At the r2SCAN meta-GGA level, an O atom (bonded to 2 In and 2 Zn; 3.62 Å from the defect) at an O vacancy (charge +2; the missing O was bonded to 1 In, 1 Ga and 1 Zn; nearest metals In at 2.3 Å, Zn at 2.4 Å, Ga at 2.8 Å, In at 3.1 Å and Ga at 3.4 Å) in low-density a-InGaZnO4 (ρ = 5.24 g/cm³) (remark: not checked against measurements; a learned potential made the glass; without the cell's charged background, about 0.2 eV higher per unit of positive charge; with the core hole its sign may differ) shows an O 1s XPS binding energy shift (initial-state approximation) referenced to the mean of all O sites in the defect-free film of 0.89 eV and an initial-state O 1s core-level shift (CLS) from the same atom's binding energy in the pristine structure of 0.40 eV.
According to r2SCAN meta-GGA, an O atom (of a hydroxyl; neighbours Zn at 2.09 Å (which has 4 O), In at 2.20 Å (5 O), In at 2.33 Å (6 O); H at 0.984 Å; 0.98 Å from the defect) at interstitial H (charge -1; as a hydroxyl; nearest metals Zn at 2.3 Å, Zn at 2.5 Å, In at 2.8 Å, In at 2.8 Å and Zn at 2.9 Å) in amorphous 3:1:2 indium-gallium-zinc oxide (remark: not checked against measurements; a learned potential made the glass; it may ionize in a larger cell; metals trap two of the electrons, and in HSE06 such forms are almost never as stable as charge +1; without the cell's charged background, about 0.2 eV higher per unit of positive charge; with the core hole its sign may differ) has an O 1s XPS binding energy shift (initial-state approximation) referenced to the mean of all O sites in the defect-free film of 1.42 eV and an initial-state O 1s core-level shift (CLS) from the same atom's binding energy in the pristine structure of 0.95 eV.
At the r2SCAN meta-GGA level, an O atom (bonded to 2 Ga and 1 Zn; 2.43 Å from the defect) at an O vacancy holding two H (charge 0; as two H on metals; the missing O was bonded to 3 Ga; nearest metals Ga at 1.6 Å, Ga at 2.2 Å, Ga at 3.1 Å, Zn at 3.2 Å and Ga at 3.3 Å) in a-GaZnO (Ga:Zn = 2:1) (remark: not checked against measurements; a learned potential made the glass; with the core hole its sign may differ) shows an O 1s XPS binding energy shift (initial-state approximation) referenced to the mean of all O sites in the defect-free film of -0.36 eV and an initial-state O 1s core-level shift (CLS) from the same atom's binding energy in the pristine structure of -0.28 eV.
According to r2SCAN meta-GGA, interstitial H (charge -1) in a-InZnO (In:Zn = 1:5) (remark: not checked against measurements; a learned potential made the glass; without the cell's charged background, about 0.2 eV higher per unit of positive charge; with the core hole its sign may differ; most sites probably have a lower form) has a site-averaged initial-state chemical shift of the O 1s binding energy (mean for neighbouring O atoms up to 4 Å from the defect, relative to their own defect-free values, 8 defect sites) of -0.10 eV, an initial-state O 1s BE shift (avg. over O within 4 Å of the defect vs. same atoms without it, min. of 8 sites) of -0.24 eV and a defect-induced change in the average initial-state 1s binding energy of the same oxygen atoms within 4 Å of the defect (maximum across 8 sites) of 0.04 eV.
At the r2SCAN meta-GGA level, an O atom (neighbours Zn at 1.86 Å (which has 3 O), Zn at 1.93 Å (4 O), Zn at 1.94 Å (4 O); 3.38 Å from the defect) at an O vacancy holding one H (charge -1; as H on metal; the missing O was bonded to 2 In and 1 Zn; nearest metals Ga at 1.1 Å, Zn at 1.8 Å, Zn at 2.0 Å, In at 3.3 Å and Zn at 3.4 Å) in amorphous 3:1:1 indium-gallium-zinc oxide (remark: not checked against measurements; a learned potential made the glass; it may ionize in a larger cell; metals trap two of the electrons, and in HSE06 such forms are almost never as stable as charge +1; without the cell's charged background, about 0.2 eV higher per unit of positive charge; with the core hole its sign may differ) shows an O 1s XPS binding energy shift (initial-state approximation) referenced to the mean of all O sites in the defect-free film of -0.47 eV and an initial-state O 1s core-level shift (CLS) from the same atom's binding energy in the pristine structure of -0.85 eV.
According to r2SCAN meta-GGA, an O atom (bonded to 2 In, 1 Ga and 1 Zn; 2.58 Å from the defect) at an O vacancy holding two H (charge 0; as two H on metals; the missing O was bonded to 1 In, 1 Ga and 2 Zn; nearest metals Zn at 2.0 Å, Zn at 2.0 Å, Ga at 2.5 Å, In at 2.8 Å and Zn at 3.1 Å) in amorphous 2:1:2 indium-gallium-zinc oxide (remark: not checked against measurements; a learned potential made the glass; includes a lasting rearrangement of the glass; with the core hole its sign may differ) has an O 1s XPS binding energy shift (initial-state approximation) referenced to the mean of all O sites in the defect-free film of 0.18 eV and an initial-state O 1s core-level shift (CLS) from the same atom's binding energy in the pristine structure of 0.22 eV.
At the r2SCAN meta-GGA level, an O atom (bonded to 3 Ga; 3.37 Å from the defect) at an O vacancy holding two H (charge +2; as one H on metal and a hydroxyl; the missing O was bonded to 1 In and 3 Ga; nearest metals Ga at 1.9 Å, Ga at 2.2 Å, Ga at 2.3 Å, In at 2.5 Å and Ga at 3.6 Å) in a-InGaO (In:Ga = 1:5) (remark: not checked against measurements; a learned potential made the glass; without the cell's charged background, about 0.2 eV higher per unit of positive charge; with the core hole its sign may differ) shows an O 1s XPS binding energy shift (initial-state approximation) referenced to the mean of all O sites in the defect-free film of 0.36 eV and an initial-state O 1s core-level shift (CLS) from the same atom's binding energy in the pristine structure of 0.00 eV.
At the r2SCAN meta-GGA level, an O atom (of a hydroxyl; neighbours In at 2.17 Å (which has 6 O), In at 2.19 Å (6 O), In at 2.24 Å (6 O); H at 1.013 Å; 1.01 Å from the defect) at interstitial H (charge +1; as a hydroxyl; nearest metals In at 2.4 Å, In at 2.6 Å, In at 2.7 Å, In at 2.7 Å and Ga at 2.9 Å) in a-InGaO (In:Ga = 2:1) (remark: not checked against measurements; a learned potential made the glass; without the cell's charged background, about 0.2 eV higher per unit of positive charge; with the core hole its sign may differ) shows an O 1s XPS binding energy shift (initial-state approximation) referenced to the mean of all O sites in the defect-free film of 0.78 eV and an initial-state O 1s core-level shift (CLS) from the same atom's binding energy in the pristine structure of 1.59 eV.
At the r2SCAN meta-GGA level, an O atom (bonded to 1 In and 3 Zn; 3.59 Å from the defect) at an O vacancy (charge 0; the missing O was bonded to 1 In and 3 Zn; nearest metals Zn at 1.7 Å, Zn at 1.9 Å, In at 2.2 Å, Zn at 2.4 Å and Zn at 3.1 Å) in a-InZnO (In:Zn = 1:3) (remark: not checked against measurements; a learned potential made the glass; it may ionize in a larger cell; with the core hole its sign may differ) shows an O 1s XPS binding energy shift (initial-state approximation) referenced to the mean of all O sites in the defect-free film of -0.05 eV and an initial-state O 1s core-level shift (CLS) from the same atom's binding energy in the pristine structure of -0.09 eV.
According to r2SCAN meta-GGA, an O atom (bonded to 2 In and 1 Ga; 2.72 Å from the defect) at interstitial H (charge -1; as a hydroxyl; nearest metals In at 2.4 Å, In at 2.4 Å, In at 2.5 Å, In at 2.9 Å and Ga at 3.0 Å) in amorphous In-Ga-Zn oxide (In:Ga:Zn = 4:1:1) (remark: not checked against measurements; a learned potential made the glass; metals trap two of the electrons, and in HSE06 such forms are almost never as stable as charge +1; includes a lasting rearrangement of the glass; without the cell's charged background, about 0.2 eV higher per unit of positive charge; with the core hole its sign may differ) has an O 1s XPS binding energy shift (initial-state approximation) referenced to the mean of all O sites in the defect-free film of 0.26 eV and an initial-state O 1s core-level shift (CLS) from the same atom's binding energy in the pristine structure of -0.15 eV.
According to r2SCAN meta-GGA, an O atom (bonded to 3 In and 1 Ga; 3.07 Å from the defect) at interstitial H (charge -1; as H on metal; nearest metals In at 1.8 Å, Ga at 2.2 Å, Ga at 2.7 Å, Zn at 3.1 Å and In at 3.1 Å) in amorphous 1:2:1 indium-gallium-zinc oxide (remark: not checked against measurements; a learned potential made the glass; usually not the lowest form at this charge; without the cell's charged background, about 0.2 eV higher per unit of positive charge; with the core hole its sign may differ) has an O 1s XPS binding energy shift (initial-state approximation) referenced to the mean of all O sites in the defect-free film of 0.33 eV and an initial-state O 1s core-level shift (CLS) from the same atom's binding energy in the pristine structure of -0.14 eV.
According to r2SCAN meta-GGA, an O atom (bonded to 3 In; 3.15 Å from the defect) at interstitial H (charge +1; as a hydroxyl; nearest metals In at 2.4 Å, In at 2.4 Å, In at 2.8 Å, In at 2.9 Å and In at 3.3 Å) in amorphous In2O3 (a-In2O3) (remark: not checked against measurements; a learned potential made the glass; without the cell's charged background, about 0.2 eV higher per unit of positive charge; with the core hole its sign may differ) has an O 1s XPS binding energy shift (initial-state approximation) referenced to the mean of all O sites in the defect-free film of -0.25 eV and an initial-state O 1s core-level shift (CLS) from the same atom's binding energy in the pristine structure of 0.28 eV.
According to r2SCAN meta-GGA, an O atom (bonded to 4 In; 2.83 Å from the defect) at an O vacancy holding two H (charge 0; as two H on metals; the missing O was bonded to 3 In; nearest metals In at 1.9 Å, In at 2.1 Å, In at 2.1 Å, In at 3.7 Å and In at 3.7 Å) in a-InGaO (In:Ga = 3:1) (remark: not checked against measurements; a learned potential made the glass; with the core hole its sign may differ) has an O 1s XPS binding energy shift (initial-state approximation) referenced to the mean of all O sites in the defect-free film of -0.02 eV and an initial-state O 1s core-level shift (CLS) from the same atom's binding energy in the pristine structure of 0.12 eV.
According to r2SCAN meta-GGA, an O atom (bonded to 2 In and 1 Ga; 2.81 Å from the defect) at interstitial H (charge -1; as H on metal; nearest metals Ga at 1.6 Å, In at 1.8 Å, Ga at 3.3 Å, In at 3.3 Å and In at 3.5 Å) in a-InGaO (In:Ga = 1:1) (remark: not checked against measurements; a learned potential made the glass; usually not the lowest form at this charge; includes a lasting rearrangement of the glass; without the cell's charged background, about 0.2 eV higher per unit of positive charge; with the core hole its sign may differ) has an O 1s XPS binding energy shift (initial-state approximation) referenced to the mean of all O sites in the defect-free film of -1.19 eV and an initial-state O 1s core-level shift (CLS) from the same atom's binding energy in the pristine structure of -0.38 eV.
At the r2SCAN meta-GGA level, an O atom (bonded to 2 In and 2 Zn; 2.89 Å from the defect) at interstitial H (charge -1; as a hydroxyl; nearest metals Zn at 2.4 Å, Zn at 2.5 Å, In at 2.6 Å, In at 2.8 Å and In at 3.0 Å) in amorphous 2:1:1 indium-gallium-zinc oxide (remark: not checked against measurements; a learned potential made the glass; metals trap two of the electrons, and in HSE06 such forms are almost never as stable as charge +1; without the cell's charged background, about 0.2 eV higher per unit of positive charge; with the core hole its sign may differ) shows an O 1s XPS binding energy shift (initial-state approximation) referenced to the mean of all O sites in the defect-free film of -0.10 eV and an initial-state O 1s core-level shift (CLS) from the same atom's binding energy in the pristine structure of -0.22 eV.
At the r2SCAN meta-GGA level, an O atom (bonded to 2 In, 1 Ga and 1 Zn; 2.94 Å from the defect) at an O vacancy holding one H (charge +1; as H on metal; the missing O was bonded to 1 Ga and 2 Zn; nearest metals Ga at 1.8 Å, Zn at 2.0 Å, Zn at 2.3 Å, Zn at 2.9 Å and Zn at 3.2 Å) in amorphous 5:1:3 indium-gallium-zinc oxide (remark: not checked against measurements; a learned potential made the glass; without the cell's charged background, about 0.2 eV higher per unit of positive charge; with the core hole its sign may differ) shows an O 1s XPS binding energy shift (initial-state approximation) referenced to the mean of all O sites in the defect-free film of 0.83 eV and an initial-state O 1s core-level shift (CLS) from the same atom's binding energy in the pristine structure of 0.04 eV.
At the r2SCAN meta-GGA level, an O atom (bonded to 1 Ga and 2 Zn; to 1 In, 1 Ga and 2 Zn without the defect; 2.92 Å from the defect) at an O vacancy (charge +2; the missing O was bonded to 1 In, 1 Ga and 1 Zn; nearest metals Zn at 2.4 Å, Ga at 2.7 Å, In at 2.8 Å, Zn at 3.2 Å and Zn at 3.3 Å) in amorphous 5:1:6 indium-gallium-zinc oxide (remark: not checked against measurements; a learned potential made the glass; without the cell's charged background, about 0.2 eV higher per unit of positive charge; with the core hole its sign may differ) shows an O 1s XPS binding energy shift (initial-state approximation) referenced to the mean of all O sites in the defect-free film of 0.08 eV and an initial-state O 1s core-level shift (CLS) from the same atom's binding energy in the pristine structure of -0.16 eV.
At the r2SCAN meta-GGA level, an O atom (bonded to 2 In and 2 Zn; 3.64 Å from the defect) at interstitial H (charge -1; as a hydroxyl; nearest metals In at 2.6 Å, In at 2.7 Å, In at 3.0 Å, Zn at 3.0 Å and In at 3.2 Å) in amorphous 4:2:3 indium-gallium-zinc oxide (remark: not checked against measurements; a learned potential made the glass; metals trap two of the electrons, and in HSE06 such forms are almost never as stable as charge +1; without the cell's charged background, about 0.2 eV higher per unit of positive charge; with the core hole its sign may differ) shows an O 1s XPS binding energy shift (initial-state approximation) referenced to the mean of all O sites in the defect-free film of 0.12 eV and an initial-state O 1s core-level shift (CLS) from the same atom's binding energy in the pristine structure of -0.14 eV.
According to r2SCAN meta-GGA, an O atom (bonded to 2 Ga and 1 Zn; 2.70 Å from the defect) at interstitial H (charge -1; as H on metal; nearest metals Ga at 1.6 Å, Zn at 2.0 Å, Ga at 2.6 Å, Ga at 2.9 Å and Ga at 3.0 Å) in amorphous 1:3:2 indium-gallium-zinc oxide (remark: not checked against measurements; a learned potential made the glass; usually not the lowest form at this charge; without the cell's charged background, about 0.2 eV higher per unit of positive charge; with the core hole its sign may differ) has an O 1s XPS binding energy shift (initial-state approximation) referenced to the mean of all O sites in the defect-free film of -0.05 eV and an initial-state O 1s core-level shift (CLS) from the same atom's binding energy in the pristine structure of -0.27 eV.
At the r2SCAN meta-GGA level, an O atom (bonded to 3 Ga; 2.17 Å from the defect) at an O vacancy holding one H (charge +1; as H on metal; the missing O was bonded to 4 Ga; nearest metals Ga at 1.8 Å, Ga at 2.1 Å, Ga at 2.2 Å, Ga at 2.3 Å and Ga at 3.4 Å) in amorphous Ga2O3 (a-Ga2O3) (remark: not checked against measurements; a learned potential made the glass; without the cell's charged background, about 0.2 eV higher per unit of positive charge; with the core hole its sign may differ) shows an O 1s XPS binding energy shift (initial-state approximation) referenced to the mean of all O sites in the defect-free film of -0.02 eV and an initial-state O 1s core-level shift (CLS) from the same atom's binding energy in the pristine structure of 0.73 eV.
At the r2SCAN meta-GGA level, an O atom (bonded to 4 In; 3.94 Å from the defect) at an O vacancy holding one H (charge +1; as H on metal; the missing O was bonded to 2 In and 2 Zn; nearest metals In at 2.1 Å, Zn at 2.2 Å, Zn at 2.6 Å, In at 2.6 Å and Zn at 3.3 Å) in a-InZnO (In:Zn = 2:1) (remark: not checked against measurements; a learned potential made the glass; without the cell's charged background, about 0.2 eV higher per unit of positive charge; with the core hole its sign may differ) shows an O 1s XPS binding energy shift (initial-state approximation) referenced to the mean of all O sites in the defect-free film of 0.21 eV and an initial-state O 1s core-level shift (CLS) from the same atom's binding energy in the pristine structure of 0.10 eV.
According to r2SCAN meta-GGA, an O atom (bonded to 3 In and 1 Zn; 3.89 Å from the defect) at interstitial H (charge +1; as a hydroxyl; nearest metals Zn at 2.5 Å, Zn at 2.5 Å, In at 2.6 Å, Zn at 2.7 Å and In at 2.7 Å) in amorphous 1:1:4 indium-gallium-zinc oxide (remark: not checked against measurements; a learned potential made the glass; includes a lasting rearrangement of the glass; without the cell's charged background, about 0.2 eV higher per unit of positive charge; with the core hole its sign may differ) has an O 1s XPS binding energy shift (initial-state approximation) referenced to the mean of all O sites in the defect-free film of -0.28 eV and an initial-state O 1s core-level shift (CLS) from the same atom's binding energy in the pristine structure of 0.03 eV.